Simulation summary

trigonal FeMg$_2$BaH$_8$ (10$\bar{1}$0) surface (space group P$\bar{3}$m1), t$_{film}$ = 7.8 Å; r²SCAN; E$_{vac}$ − E$_{CBM}$: 1.97 eV
CaC6 (space group R-3m); HSEsol; calculated E$_g$: 0.00 eV [observed: band gap 0 eV (a metal, no gap)]
tetragonal GaPd$_{14}$Mn (space group P4/mmm), neutral vacant Pd site (site 5 of 5), 32-site supercell; r²SCAN; mean density of states in a window of roughly ±0.4 eV centred on E$_F$: 1.039 states/eV per atom; spin polarisation of the electronic states near the Fermi level: -7.30 %; largest single-site spin moment (m$_{max}$): 4.291 Bohr magnetons
monoclinic NaO$_2$Cl (010) surface (space group C2/c), t$_{film}$ = 12.9 Å; r2SCAN+rVV10; E$_{vac}$ − E$_{VBM}$: 4.46 eV